Calculated properties

| Compound | Case | Functional | Remark | Result |
|---|---|---|---|---|
| bare Co(0001) surface | C atom (bonded to H and 2 C, and to 2 Co of the surface) of intact adsorbed MgCp2, coverage 1.19 × 10¹⁴ cm⁻² | r²SCAN ΔSCF on r²SCAN+rVV10 geometries | not checked against measurements; partly dissociated, with a bond stretched by over 18%; at best metastable, as a reacted form is lower | core-level C 1s binding-energy shift (relative to C bonded to H, 2 C and Mg in gaseous MgCp2, after adding the adsorbate-free surface's work function) -0.32 eV; initial-state part of the C 1s shift (relative to C bonded to H, 2 C and Mg in gaseous MgCp2, after adding the adsorbate-free surface's work function) 2.32 eV; final-state (screening) part of the C 1s shift (relative to C bonded to H, 2 C and Mg in gaseous MgCp2, after adding the adsorbate-free surface's work function) -2.64 eV |
| amorphous InGaZnO4 | O atom (bonded to 1 In, 1 Ga and 2 Zn; 3.38 Å from the defect) at an O vacancy with one H 2.4 Å away (charge -1; as H on metal; the missing O was bonded to 3 In and 1 Ga; the metals nearest to the vacant site are Ga at 1.4 Å, In at 1.9 Å, In at 2.1 Å, In at 2.5 Å and Ga at 3.4 Å) | r2SCAN | such values missed their lab check; a learned potential made the glass; it may ionize in a larger cell; metals trap two of the electrons, and in HSE06 such forms are almost never as stable as charge +1 | ¹⁷O C_Q 2.79 MHz; quadrupolar asymmetry 0.83 |
| monoclinic HfO₂ | zirconium replacing hafnium neighboring carbon replacing oxygen, charge +1, spin 1/2, on the O site with 3 Hf at a mean 2.08 Å, about C1 symmetry, nucleus: C with 1 O at 1.45 Å, 1 Zr at 2.14 Å and 1 Hf at 2.21 Å, part of the defect and with the most spin | r²SCAN on HSE06 geometries | - | net spin within the atom's Voronoi cell 0.709 electrons |
| the reaction SiH4* → SiH3* + H* on Si-terminated HfSi(210) (axes b < c < a) | - | optB88-vdW//rev-vdW-DF2 | the same calculation in rev-vdW-DF2 missed its lab check | transition-state energy relative to the adsorbed reactant 0.22 eV; transition-state energy relative to the gas-phase reactant -0.92 eV |